First-principles data

MgGeN2 [Pna21], temperature: 300 by Boltzmann equation in PET-MAD, on a structure that the potential relaxed and DFT didn't -> coherence fraction κ_C/κ_L at 300 K (MLIP, BTE) 0.40 %, τ_4ph⁻¹/τ_tot⁻¹ for heat-carrying phonons at T = 300 K (machine-learned potential, Boltzmann equation) 1.7 %, phonon mean free path at 50% cumulative lattice thermal conductivity at 300 K (BTE, machine-learning potential) 243.8 nm, lattice thermal conductivity along the a axis at 300 K from the Boltzmann transport equation with a machine learning interatomic potential 61.78 W m-1 K-1, MLIP-based phonon thermal conductivity in the b direction at 300 K from Boltzmann transport theory 60.38 W m-1 K-1, c-axis κ_lat at 300 K from Boltzmann transport with a machine-learned force field 67.85 W m-1 K-1
RbMoSbO6 [P41], temperature: 300 by Boltzmann equation in PET-MAD, on a structure that the potential relaxed and DFT didn't -> coherence fraction κ_C/κ_L at 300 K (MLIP, BTE) 48.00 %, τ_4ph⁻¹/τ_tot⁻¹ for heat-carrying phonons at T = 300 K (machine-learned potential, Boltzmann equation) 6.0 %, phonon mean free path at 50% cumulative lattice thermal conductivity at 300 K (BTE, machine-learning potential) 1.9 nm, lattice thermal conductivity along the a axis at 300 K from the Boltzmann transport equation with a machine learning interatomic potential 1.21 W m-1 K-1, MLIP-based phonon thermal conductivity in the b direction at 300 K from Boltzmann transport theory 1.21 W m-1 K-1, c-axis κ_lat at 300 K from Boltzmann transport with a machine-learned force field 1.26 W m-1 K-1
Y2ThO5 [I-4m2], temperature: 300 by Boltzmann equation in PET-MAD, on a structure that the potential relaxed and DFT didn't -> coherence fraction κ_C/κ_L at 300 K (MLIP, BTE) 10.95 %, τ_4ph⁻¹/τ_tot⁻¹ for heat-carrying phonons at T = 300 K (machine-learned potential, Boltzmann equation) 6.3 %, phonon mean free path at 50% cumulative lattice thermal conductivity at 300 K (BTE, machine-learning potential) 22.0 nm, lattice thermal conductivity along the a axis at 300 K from the Boltzmann transport equation with a machine learning interatomic potential 4.52 W m-1 K-1, MLIP-based phonon thermal conductivity in the b direction at 300 K from Boltzmann transport theory 4.52 W m-1 K-1, c-axis κ_lat at 300 K from Boltzmann transport with a machine-learned force field 2.05 W m-1 K-1
InAs [Pbca], temperature: 300, grain: 50 by Boltzmann equation in PET-MAD, on a structure that the potential relaxed and DFT didn't -> coherence fraction κ_C/κ_L at 300 K (MLIP, BTE) 1.57 %, τ_4ph⁻¹/τ_tot⁻¹ for heat-carrying phonons at T = 300 K (machine-learned potential, Boltzmann equation) 12.8 %, phonon mean free path at 50% cumulative lattice thermal conductivity at 300 K (BTE, machine-learning potential) 121.0 nm, lattice thermal conductivity along the a axis at 300 K from the Boltzmann transport equation with a machine learning interatomic potential 6.65 W m-1 K-1, MLIP-based phonon thermal conductivity in the b direction at 300 K from Boltzmann transport theory 8.30 W m-1 K-1, c-axis κ_lat at 300 K from Boltzmann transport with a machine-learned force field 6.55 W m-1 K-1; vs experimental value: InAs (F-43m): thermal conductivity 26.8 W/(m K) (polycrystal); InAs (zincblende, F-43m): thermal conductivity 0.27 W/(cm K)
CaYSbTe [P4/mmm], temperature: 300 by Boltzmann equation in PET-MAD, on a structure that the potential relaxed and DFT didn't -> coherence fraction κ_C/κ_L at 300 K (MLIP, BTE) 1.19 %, τ_4ph⁻¹/τ_tot⁻¹ for heat-carrying phonons at T = 300 K (machine-learned potential, Boltzmann equation) 13.2 %, phonon mean free path at 50% cumulative lattice thermal conductivity at 300 K (BTE, machine-learning potential) 23.2 nm, lattice thermal conductivity along the a axis at 300 K from the Boltzmann transport equation with a machine learning interatomic potential 8.36 W m-1 K-1, MLIP-based phonon thermal conductivity in the b direction at 300 K from Boltzmann transport theory 8.36 W m-1 K-1, c-axis κ_lat at 300 K from Boltzmann transport with a machine-learned force field 7.62 W m-1 K-1
Lu2AlSbSiB2O12 [R3], temperature: 300 by Boltzmann equation in PET-MAD, on a structure that the potential relaxed and DFT didn't -> coherence fraction κ_C/κ_L at 300 K (MLIP, BTE) 4.05 %, τ_4ph⁻¹/τ_tot⁻¹ for heat-carrying phonons at T = 300 K (machine-learned potential, Boltzmann equation) 2.3 %, phonon mean free path at 50% cumulative lattice thermal conductivity at 300 K (BTE, machine-learning potential) 61.4 nm, lattice thermal conductivity along the a axis at 300 K from the Boltzmann transport equation with a machine learning interatomic potential 7.78 W m-1 K-1, MLIP-based phonon thermal conductivity in the b direction at 300 K from Boltzmann transport theory 7.78 W m-1 K-1, c-axis κ_lat at 300 K from Boltzmann transport with a machine-learned force field 6.55 W m-1 K-1
BeAl2GeN4 [Pmn21], temperature: 300 by Boltzmann equation in PET-MAD, on a structure that the potential relaxed and DFT didn't -> coherence fraction κ_C/κ_L at 300 K (MLIP, BTE) 0.25 %, τ_4ph⁻¹/τ_tot⁻¹ for heat-carrying phonons at T = 300 K (machine-learned potential, Boltzmann equation) 1.4 %, phonon mean free path at 50% cumulative lattice thermal conductivity at 300 K (BTE, machine-learning potential) 234.4 nm, lattice thermal conductivity along the a axis at 300 K from the Boltzmann transport equation with a machine learning interatomic potential 75.64 W m-1 K-1, MLIP-based phonon thermal conductivity in the b direction at 300 K from Boltzmann transport theory 73.81 W m-1 K-1, c-axis κ_lat at 300 K from Boltzmann transport with a machine-learned force field 64.61 W m-1 K-1
NbV3P4O20 [I4], temperature: 300 by Boltzmann equation in PET-MAD, on a structure that the potential relaxed and DFT didn't -> coherence fraction κ_C/κ_L at 300 K (MLIP, BTE) 7.33 %, τ_4ph⁻¹/τ_tot⁻¹ for heat-carrying phonons at T = 300 K (machine-learned potential, Boltzmann equation) 7.4 %, phonon mean free path at 50% cumulative lattice thermal conductivity at 300 K (BTE, machine-learning potential) 47.6 nm, lattice thermal conductivity along the a axis at 300 K from the Boltzmann transport equation with a machine learning interatomic potential 8.86 W m-1 K-1, MLIP-based phonon thermal conductivity in the b direction at 300 K from Boltzmann transport theory 8.86 W m-1 K-1, c-axis κ_lat at 300 K from Boltzmann transport with a machine-learned force field 2.80 W m-1 K-1
Rh2WO6 [P42/mnm], temperature: 300 by Boltzmann equation in PET-MAD, on a structure that the potential relaxed and DFT didn't -> coherence fraction κ_C/κ_L at 300 K (MLIP, BTE) 2.00 %, τ_4ph⁻¹/τ_tot⁻¹ for heat-carrying phonons at T = 300 K (machine-learned potential, Boltzmann equation) 4.0 %, phonon mean free path at 50% cumulative lattice thermal conductivity at 300 K (BTE, machine-learning potential) 85.9 nm, lattice thermal conductivity along the a axis at 300 K from the Boltzmann transport equation with a machine learning interatomic potential 23.43 W m-1 K-1, MLIP-based phonon thermal conductivity in the b direction at 300 K from Boltzmann transport theory 23.43 W m-1 K-1, c-axis κ_lat at 300 K from Boltzmann transport with a machine-learned force field 18.03 W m-1 K-1
Zr2Ir2SnTe [P-4m2], temperature: 300 by Boltzmann equation in PET-MAD, on a structure that the potential relaxed and DFT didn't -> coherence fraction κ_C/κ_L at 300 K (MLIP, BTE) 1.01 %, τ_4ph⁻¹/τ_tot⁻¹ for heat-carrying phonons at T = 300 K (machine-learned potential, Boltzmann equation) 4.6 %, phonon mean free path at 50% cumulative lattice thermal conductivity at 300 K (BTE, machine-learning potential) 35.5 nm, lattice thermal conductivity along the a axis at 300 K from the Boltzmann transport equation with a machine learning interatomic potential 9.55 W m-1 K-1, MLIP-based phonon thermal conductivity in the b direction at 300 K from Boltzmann transport theory 9.55 W m-1 K-1, c-axis κ_lat at 300 K from Boltzmann transport with a machine-learned force field 9.22 W m-1 K-1
Mg4VO5 [I4/mmm], temperature: 300 by Boltzmann equation in PET-OMat, on a structure that the potential relaxed and DFT didn't -> coherence fraction κ_C/κ_L at 300 K (MLIP, BTE) 2.72 %, τ_4ph⁻¹/τ_tot⁻¹ for heat-carrying phonons at T = 300 K (machine-learned potential, Boltzmann equation) 9.7 %, phonon mean free path at 50% cumulative lattice thermal conductivity at 300 K (BTE, machine-learning potential) 28.4 nm, lattice thermal conductivity along the a axis at 300 K from the Boltzmann transport equation with a machine learning interatomic potential 24.15 W m-1 K-1, MLIP-based phonon thermal conductivity in the b direction at 300 K from Boltzmann transport theory 24.15 W m-1 K-1, c-axis κ_lat at 300 K from Boltzmann transport with a machine-learned force field 19.22 W m-1 K-1
Cs2YReN4 [Pmn21], temperature: 300 by Boltzmann equation in PET-MAD, on a structure that the potential relaxed and DFT didn't -> coherence fraction κ_C/κ_L at 300 K (MLIP, BTE) 28.90 %, τ_4ph⁻¹/τ_tot⁻¹ for heat-carrying phonons at T = 300 K (machine-learned potential, Boltzmann equation) 14.2 %, phonon mean free path at 50% cumulative lattice thermal conductivity at 300 K (BTE, machine-learning potential) 7.5 nm, lattice thermal conductivity along the a axis at 300 K from the Boltzmann transport equation with a machine learning interatomic potential 1.08 W m-1 K-1, MLIP-based phonon thermal conductivity in the b direction at 300 K from Boltzmann transport theory 0.80 W m-1 K-1, c-axis κ_lat at 300 K from Boltzmann transport with a machine-learned force field 1.03 W m-1 K-1
AgBi4Rh7SnSe11 [R3], temperature: 300 by Boltzmann equation in PET-MAD, on a structure that the potential relaxed and DFT didn't -> coherence fraction κ_C/κ_L at 300 K (MLIP, BTE) 3.72 %, τ_4ph⁻¹/τ_tot⁻¹ for heat-carrying phonons at T = 300 K (machine-learned potential, Boltzmann equation) 4.2 %, phonon mean free path at 50% cumulative lattice thermal conductivity at 300 K (BTE, machine-learning potential) 101.0 nm, lattice thermal conductivity along the a axis at 300 K from the Boltzmann transport equation with a machine learning interatomic potential 3.64 W m-1 K-1, MLIP-based phonon thermal conductivity in the b direction at 300 K from Boltzmann transport theory 3.64 W m-1 K-1, c-axis κ_lat at 300 K from Boltzmann transport with a machine-learned force field 3.83 W m-1 K-1
La3GaPo6 [Cmc21], temperature: 300 by Boltzmann equation in PET-MAD, on a structure that the potential relaxed and DFT didn't -> coherence fraction κ_C/κ_L at 300 K (MLIP, BTE) 8.83 %, τ_4ph⁻¹/τ_tot⁻¹ for heat-carrying phonons at T = 300 K (machine-learned potential, Boltzmann equation) 6.8 %, phonon mean free path at 50% cumulative lattice thermal conductivity at 300 K (BTE, machine-learning potential) 44.4 nm, lattice thermal conductivity along the a axis at 300 K from the Boltzmann transport equation with a machine learning interatomic potential 1.11 W m-1 K-1, MLIP-based phonon thermal conductivity in the b direction at 300 K from Boltzmann transport theory 0.89 W m-1 K-1, c-axis κ_lat at 300 K from Boltzmann transport with a machine-learned force field 0.99 W m-1 K-1
Cu2ZnGeS4 [I-4], temperature: 300 by Boltzmann equation in PET-MAD, on a structure that the potential relaxed and DFT didn't -> coherence fraction κ_C/κ_L at 300 K (MLIP, BTE) 2.40 %, τ_4ph⁻¹/τ_tot⁻¹ for heat-carrying phonons at T = 300 K (machine-learned potential, Boltzmann equation) 13.9 %, phonon mean free path at 50% cumulative lattice thermal conductivity at 300 K (BTE, machine-learning potential) 140.8 nm, lattice thermal conductivity along the a axis at 300 K from the Boltzmann transport equation with a machine learning interatomic potential 6.44 W m-1 K-1, MLIP-based phonon thermal conductivity in the b direction at 300 K from Boltzmann transport theory 6.44 W m-1 K-1, c-axis κ_lat at 300 K from Boltzmann transport with a machine-learned force field 6.46 W m-1 K-1
CdSnP2 [P-4m2], temperature: 300 by Boltzmann equation in PET-MAD, on a structure that the potential relaxed and DFT didn't -> coherence fraction κ_C/κ_L at 300 K (MLIP, BTE) 0.12 %, τ_4ph⁻¹/τ_tot⁻¹ for heat-carrying phonons at T = 300 K (machine-learned potential, Boltzmann equation) 18.7 %, phonon mean free path at 50% cumulative lattice thermal conductivity at 300 K (BTE, machine-learning potential) 222.6 nm, lattice thermal conductivity along the a axis at 300 K from the Boltzmann transport equation with a machine learning interatomic potential 21.32 W m-1 K-1, MLIP-based phonon thermal conductivity in the b direction at 300 K from Boltzmann transport theory 21.32 W m-1 K-1, c-axis κ_lat at 300 K from Boltzmann transport with a machine-learned force field 20.19 W m-1 K-1; vs experimental value: CdSnP2 (chalcopyrite, I-42d): thermal conductivity 14 W/(m K) (300 K)
KBaP [Pnma], temperature: 300 by Boltzmann equation in PET-MAD, on a structure that the potential relaxed and DFT didn't -> coherence fraction κ_C/κ_L at 300 K (MLIP, BTE) 20.95 %, τ_4ph⁻¹/τ_tot⁻¹ for heat-carrying phonons at T = 300 K (machine-learned potential, Boltzmann equation) 18.1 %, phonon mean free path at 50% cumulative lattice thermal conductivity at 300 K (BTE, machine-learning potential) 5.0 nm, lattice thermal conductivity along the a axis at 300 K from the Boltzmann transport equation with a machine learning interatomic potential 0.67 W m-1 K-1, MLIP-based phonon thermal conductivity in the b direction at 300 K from Boltzmann transport theory 0.75 W m-1 K-1, c-axis κ_lat at 300 K from Boltzmann transport with a machine-learned force field 0.93 W m-1 K-1
niningerite (MgS), temperature: 300 by Boltzmann equation in PET-MAD, on a structure that the potential relaxed and DFT didn't -> coherence fraction κ_C/κ_L at 300 K (MLIP, BTE) 1.01 %, τ_4ph⁻¹/τ_tot⁻¹ for heat-carrying phonons at T = 300 K (machine-learned potential, Boltzmann equation) 20.3 %, phonon mean free path at 50% cumulative lattice thermal conductivity at 300 K (BTE, machine-learning potential) 20.4 nm, lattice thermal conductivity along the a axis at 300 K from the Boltzmann transport equation with a machine learning interatomic potential 17.77 W m-1 K-1, MLIP-based phonon thermal conductivity in the b direction at 300 K from Boltzmann transport theory 17.77 W m-1 K-1, c-axis κ_lat at 300 K from Boltzmann transport with a machine-learned force field 17.77 W m-1 K-1
Ba2SbBr [Fd-3m], temperature: 300 by Boltzmann equation in PET-MAD, on a structure that the potential relaxed and DFT didn't -> coherence fraction κ_C/κ_L at 300 K (MLIP, BTE) 14.00 %, τ_4ph⁻¹/τ_tot⁻¹ for heat-carrying phonons at T = 300 K (machine-learned potential, Boltzmann equation) 15.0 %, phonon mean free path at 50% cumulative lattice thermal conductivity at 300 K (BTE, machine-learning potential) 50.9 nm, lattice thermal conductivity along the a axis at 300 K from the Boltzmann transport equation with a machine learning interatomic potential 0.75 W m-1 K-1, MLIP-based phonon thermal conductivity in the b direction at 300 K from Boltzmann transport theory 0.75 W m-1 K-1, c-axis κ_lat at 300 K from Boltzmann transport with a machine-learned force field 0.75 W m-1 K-1
Ag2CuAuO4 [P-1], temperature: 300 by Boltzmann equation in PET-MAD, on a structure that the potential relaxed and DFT didn't -> coherence fraction κ_C/κ_L at 300 K (MLIP, BTE) 1.86 %, τ_4ph⁻¹/τ_tot⁻¹ for heat-carrying phonons at T = 300 K (machine-learned potential, Boltzmann equation) 15.2 %, phonon mean free path at 50% cumulative lattice thermal conductivity at 300 K (BTE, machine-learning potential) 16.2 nm, lattice thermal conductivity along the a axis at 300 K from the Boltzmann transport equation with a machine learning interatomic potential 7.68 W m-1 K-1, MLIP-based phonon thermal conductivity in the b direction at 300 K from Boltzmann transport theory 6.09 W m-1 K-1, c-axis κ_lat at 300 K from Boltzmann transport with a machine-learned force field 7.94 W m-1 K-1
MgZn2O3 [P3m1], temperature: 300 by Boltzmann equation in PET-MAD, on a structure that the potential relaxed and DFT didn't -> coherence fraction κ_C/κ_L at 300 K (MLIP, BTE) 0.83 %, τ_4ph⁻¹/τ_tot⁻¹ for heat-carrying phonons at T = 300 K (machine-learned potential, Boltzmann equation) 6.6 %, phonon mean free path at 50% cumulative lattice thermal conductivity at 300 K (BTE, machine-learning potential) 82.6 nm, lattice thermal conductivity along the a axis at 300 K from the Boltzmann transport equation with a machine learning interatomic potential 44.18 W m-1 K-1, MLIP-based phonon thermal conductivity in the b direction at 300 K from Boltzmann transport theory 44.18 W m-1 K-1, c-axis κ_lat at 300 K from Boltzmann transport with a machine-learned force field 31.02 W m-1 K-1
GaGe2Si4As [Pmm2], temperature: 300 by Boltzmann equation in PET-MAD, on a structure that the potential relaxed and DFT didn't -> coherence fraction κ_C/κ_L at 300 K (MLIP, BTE) 0.24 %, τ_4ph⁻¹/τ_tot⁻¹ for heat-carrying phonons at T = 300 K (machine-learned potential, Boltzmann equation) 6.7 %, phonon mean free path at 50% cumulative lattice thermal conductivity at 300 K (BTE, machine-learning potential) 295.1 nm, lattice thermal conductivity along the a axis at 300 K from the Boltzmann transport equation with a machine learning interatomic potential 56.53 W m-1 K-1, MLIP-based phonon thermal conductivity in the b direction at 300 K from Boltzmann transport theory 51.56 W m-1 K-1, c-axis κ_lat at 300 K from Boltzmann transport with a machine-learned force field 41.88 W m-1 K-1
Mg3NiO4 [Pm-3m], temperature: 300, grain: 20 by Boltzmann equation in PET-OMat, on a structure that the potential relaxed and DFT didn't -> coherence fraction κ_C/κ_L at 300 K (MLIP, BTE) 2.25 %, τ_4ph⁻¹/τ_tot⁻¹ for heat-carrying phonons at T = 300 K (machine-learned potential, Boltzmann equation) 7.5 %, phonon mean free path at 50% cumulative lattice thermal conductivity at 300 K (BTE, machine-learning potential) 95.2 nm, lattice thermal conductivity along the a axis at 300 K from the Boltzmann transport equation with a machine learning interatomic potential 26.70 W m-1 K-1, MLIP-based phonon thermal conductivity in the b direction at 300 K from Boltzmann transport theory 26.70 W m-1 K-1, c-axis κ_lat at 300 K from Boltzmann transport with a machine-learned force field 26.70 W m-1 K-1
CuAuGa2Te4 [I-4], temperature: 300 by Boltzmann equation in PET-MAD, on a structure that the potential relaxed and DFT didn't -> coherence fraction κ_C/κ_L at 300 K (MLIP, BTE) 16.13 %, τ_4ph⁻¹/τ_tot⁻¹ for heat-carrying phonons at T = 300 K (machine-learned potential, Boltzmann equation) 20.7 %, phonon mean free path at 50% cumulative lattice thermal conductivity at 300 K (BTE, machine-learning potential) 6.6 nm, lattice thermal conductivity along the a axis at 300 K from the Boltzmann transport equation with a machine learning interatomic potential 0.74 W m-1 K-1, MLIP-based phonon thermal conductivity in the b direction at 300 K from Boltzmann transport theory 0.74 W m-1 K-1, c-axis κ_lat at 300 K from Boltzmann transport with a machine-learned force field 0.61 W m-1 K-1
Be4Se3S [P-43m], temperature: 300 by Boltzmann equation in PET-MAD, on a structure that the potential relaxed and DFT didn't -> coherence fraction κ_C/κ_L at 300 K (MLIP, BTE) 0.60 %, τ_4ph⁻¹/τ_tot⁻¹ for heat-carrying phonons at T = 300 K (machine-learned potential, Boltzmann equation) 5.3 %, phonon mean free path at 50% cumulative lattice thermal conductivity at 300 K (BTE, machine-learning potential) 198.0 nm, lattice thermal conductivity along the a axis at 300 K from the Boltzmann transport equation with a machine learning interatomic potential 65.96 W m-1 K-1, MLIP-based phonon thermal conductivity in the b direction at 300 K from Boltzmann transport theory 65.96 W m-1 K-1, c-axis κ_lat at 300 K from Boltzmann transport with a machine-learned force field 65.96 W m-1 K-1
Be2SiO4 [I-42d], temperature: 300 by Boltzmann equation in PET-OMAD, on a structure that the potential relaxed and DFT didn't -> coherence fraction κ_C/κ_L at 300 K (MLIP, BTE) 1.14 %, τ_4ph⁻¹/τ_tot⁻¹ for heat-carrying phonons at T = 300 K (machine-learned potential, Boltzmann equation) 2.3 %, phonon mean free path at 50% cumulative lattice thermal conductivity at 300 K (BTE, machine-learning potential) 101.7 nm, lattice thermal conductivity along the a axis at 300 K from the Boltzmann transport equation with a machine learning interatomic potential 74.49 W m-1 K-1, MLIP-based phonon thermal conductivity in the b direction at 300 K from Boltzmann transport theory 74.49 W m-1 K-1, c-axis κ_lat at 300 K from Boltzmann transport with a machine-learned force field 74.43 W m-1 K-1
CuHg2GaTe4 [I-42m], temperature: 300 by Boltzmann equation in PET-MAD, on a structure that the potential relaxed and DFT didn't -> coherence fraction κ_C/κ_L at 300 K (MLIP, BTE) 5.47 %, τ_4ph⁻¹/τ_tot⁻¹ for heat-carrying phonons at T = 300 K (machine-learned potential, Boltzmann equation) 28.9 %, phonon mean free path at 50% cumulative lattice thermal conductivity at 300 K (BTE, machine-learning potential) 26.3 nm, lattice thermal conductivity along the a axis at 300 K from the Boltzmann transport equation with a machine learning interatomic potential 1.62 W m-1 K-1, MLIP-based phonon thermal conductivity in the b direction at 300 K from Boltzmann transport theory 1.62 W m-1 K-1, c-axis κ_lat at 300 K from Boltzmann transport with a machine-learned force field 1.05 W m-1 K-1
α-Al2O3 [R-3c], temperature: 300, grain: 20 by Boltzmann equation in PET-MAD, on a structure that the potential relaxed and DFT didn't -> coherence fraction κ_C/κ_L at 300 K (MLIP, BTE) 2.27 %, τ_4ph⁻¹/τ_tot⁻¹ for heat-carrying phonons at T = 300 K (machine-learned potential, Boltzmann equation) 3.8 %, phonon mean free path at 50% cumulative lattice thermal conductivity at 300 K (BTE, machine-learning potential) 39.0 nm, lattice thermal conductivity along the a axis at 300 K from the Boltzmann transport equation with a machine learning interatomic potential 29.97 W m-1 K-1, MLIP-based phonon thermal conductivity in the b direction at 300 K from Boltzmann transport theory 29.97 W m-1 K-1, c-axis κ_lat at 300 K from Boltzmann transport with a machine-learned force field 34.01 W m-1 K-1; vs experimental value: thermal conductivity 0.3 W/(cm K) (corundum, in the basal plane, 298 K), thermal conductivity 35 W/(m K) (α (sapphire), single crystal, along c)
BiAuS2 [C2/m], temperature: 300 by Boltzmann equation in PET-MAD, on a structure that the potential relaxed and DFT didn't -> coherence fraction κ_C/κ_L at 300 K (MLIP, BTE) 21.00 %, τ_4ph⁻¹/τ_tot⁻¹ for heat-carrying phonons at T = 300 K (machine-learned potential, Boltzmann equation) 13.0 %, phonon mean free path at 50% cumulative lattice thermal conductivity at 300 K (BTE, machine-learning potential) 4.6 nm, lattice thermal conductivity along the a axis at 300 K from the Boltzmann transport equation with a machine learning interatomic potential 0.56 W m-1 K-1, MLIP-based phonon thermal conductivity in the b direction at 300 K from Boltzmann transport theory 1.04 W m-1 K-1, c-axis κ_lat at 300 K from Boltzmann transport with a machine-learned force field 0.64 W m-1 K-1
Y2GeO5 [C2/m], temperature: 300 by Boltzmann equation in PET-MAD, on a structure that the potential relaxed and DFT didn't -> coherence fraction κ_C/κ_L at 300 K (MLIP, BTE) 3.50 %, τ_4ph⁻¹/τ_tot⁻¹ for heat-carrying phonons at T = 300 K (machine-learned potential, Boltzmann equation) 2.5 %, phonon mean free path at 50% cumulative lattice thermal conductivity at 300 K (BTE, machine-learning potential) 67.3 nm, lattice thermal conductivity along the a axis at 300 K from the Boltzmann transport equation with a machine learning interatomic potential 10.21 W m-1 K-1, MLIP-based phonon thermal conductivity in the b direction at 300 K from Boltzmann transport theory 14.84 W m-1 K-1, c-axis κ_lat at 300 K from Boltzmann transport with a machine-learned force field 15.16 W m-1 K-1
KNi2O4 [P21/m], temperature: 300 by Boltzmann equation in PET-OMat, on a structure that the potential relaxed and DFT didn't -> coherence fraction κ_C/κ_L at 300 K (MLIP, BTE) 5.71 %, τ_4ph⁻¹/τ_tot⁻¹ for heat-carrying phonons at T = 300 K (machine-learned potential, Boltzmann equation) 5.3 %, phonon mean free path at 50% cumulative lattice thermal conductivity at 300 K (BTE, machine-learning potential) 8.5 nm, lattice thermal conductivity along the a axis at 300 K from the Boltzmann transport equation with a machine learning interatomic potential 7.91 W m-1 K-1, MLIP-based phonon thermal conductivity in the b direction at 300 K from Boltzmann transport theory 10.89 W m-1 K-1, c-axis κ_lat at 300 K from Boltzmann transport with a machine-learned force field 2.35 W m-1 K-1
Cs2HfO3 [Cmcm], temperature: 300 by Boltzmann equation in PET-MAD, on a structure that the potential relaxed and DFT didn't -> coherence fraction κ_C/κ_L at 300 K (MLIP, BTE) 13.00 %, τ_4ph⁻¹/τ_tot⁻¹ for heat-carrying phonons at T = 300 K (machine-learned potential, Boltzmann equation) 20.0 %, phonon mean free path at 50% cumulative lattice thermal conductivity at 300 K (BTE, machine-learning potential) 3.3 nm, lattice thermal conductivity along the a axis at 300 K from the Boltzmann transport equation with a machine learning interatomic potential 0.74 W m-1 K-1, MLIP-based phonon thermal conductivity in the b direction at 300 K from Boltzmann transport theory 0.81 W m-1 K-1, c-axis κ_lat at 300 K from Boltzmann transport with a machine-learned force field 2.66 W m-1 K-1